Simulation summary

Calculations on cubic ordered Hf$_{0.75}$Ti$_{0.25}$N (Pm-3m, No. 221) (ε = +1.5% along [111], all other strain components zero) with SevenNet-l3i5 (machine-learned potential) yield an E$_{strained}$ − E$_{unstrained}$ of 3.126 meV atom⁻¹ and a σ (uniaxial, tension positive) of 5.893 GPa. Calculations on trigonal Al$_2$GaP$_2$As (P3m1, No. 156) with GGA-PBE yield an a-axis lattice constant of 3.947 Å, a lattice parameter c of 9.668 Å, a mass density of 3.317 g cm⁻³, a mean distance to the closest neighbouring atom of 2.401 Å, a minimum first-shell coordination distance d$_{min}$ of Ga of 2.388 Å and a maximum distance from Ga to its first-shell neighbors of 2.446 Å. With rSCAN, we obtain for tetragonal K$_2$PdF$_4$ (I4/mmm, No. 139) (remark: doubtful: it includes the strain energy of another functional's geometry) an E$_f$ of -2.30 eV atom⁻¹. With WC, we obtain for SrBi2TiO6 (P4/mmm) (remark: doubtful: it includes the strain energy of another functional's geometry) an E$_f$ of -1.18 eV atom⁻¹.